Calculated properties

When the neutral tellurium self-interstitial in Na₂AcSbTe₄ [P2/m] (32-atom simulation cell) is calculated with r²SCAN, the largest shift of a host atom is 0.645 Å.
When a neutral nitrogen interstitial in Sr₃LaFe₄O₁₂ [Im3̄m] (40-atom simulation cell) is calculated with HSEsol, the largest spin moment on one atom is 3.988 μB.
We ran PBEsol on the (110) surface plane of HfNH [F4̄3m] (7.0 Å thick film) and found that its ionization energy is 4.5 eV.
When TaSi [P2₁3] is calculated with r²SCAN, the density of states within about 0.2 eV of the Fermi level is 0.287 states/eV per atom.
We ran rev-vdW-DF2 on the (112̄0) surface plane of CsPdO₆I [P312] (10.3 Å thick film) and found that its electron affinity is 5.6 eV.
We ran r²SCAN+D3(BJ)-ATM on the (100) surface of RhPdAs [P4/nmm] (7.7 Å film) and found that its work function is 4.6 eV.
We ran r²SCAN+D3(BJ) on Li₂IrI₅Br [Cm] and found that its volume is 30 Å³/atom.
When InGa₄P₃NSb [Cm] is calculated with WC (remark: doubtful: it includes the strain energy of another functional's geometry), the energy of mixing from InGa4P4Sb and InGa4N4Sb in the Imm2 structure is 74.59 meV/atom.